[PBEsol ΔSCF on r²SCAN+rVV10 geometries] α-cristobalite SiO2(101) with 2.4 OSiMe3 and 2.4 OH per nm², surface C atom (bonded to 3 H, and to F of the adsorbate; 0.9 Å below the adsorbate-free surface's top heavy atom) beside reacted XeF2 (split into Xe (with no bond to the surface), F (on Si) and CH3F (with CH3 from the slab, with no bond to the surface)), coverage 0.61 per nm² (remark: its lab check passed, but had no case like this; one of several forms of this termination; other products may be lower): core-level C 1s binding energy (from the vacuum level of the adsorbate-free surface, calibrated to one measured line) = 291.96 eV
[RPBE ΔSCF on r²SCAN+rVV10 geometries] Mo(110)-(2×1) with 0.5 ML of O in threefold hollow sites, C atom (in C8H8O2Ru; bonded to 2 H and 2 C; one of 2 alike) of reacted tricarbonyl(1,3-cyclohexadiene)ruthenium (split into C8H8O2Ru (on Mo and O) and CO (on Mo)), coverage 0.89 per nm² (remark: its lab check passed, but had no case like this; other products may be lower): core-level C 1s binding energy (from the Fermi level, calibrated to one measured line) = 284.40 eV
[r²SCAN ΔSCF on r²SCAN+rVV10 geometries] hydroxylated (1̄11) surface of monoclinic HfO₂ with 2.3 terminal and 2.3 bridging OH groups per nm², C atom (in C10H24MoN3; bonded to 3 H and C; 2.3 Å above the adsorbate-free surface's top heavy atom; one of 3 alike) of the adsorbed product of the step O-H* + Mo(NtBu)2(NMe2)2 → O-Mo(NtBu)2(NMe2)* + HNMe2, coverage 0.76 per nm² (remark: its lab check passed, but had no case like this; the product may have lower forms): core-level C 1s binding energy (from the vacuum level of the adsorbate-free surface, calibrated to one measured line) = 289.42 eV
[r²SCAN ΔSCF on r²SCAN+rVV10 geometries] bare Si(100), with buckled dimers (p(2×2)), C atom (bonded to H and C, and to Si of the surface; one of 2 alike) of intact adsorbed C2H2, coverage 0.85 per nm² (remark: less sure, as electrons probably drifted into a level that the hole pulls down): core-level C 1s binding energy (from the vacuum level of the adsorbate-free surface, calibrated to one measured line) = 288.78 eV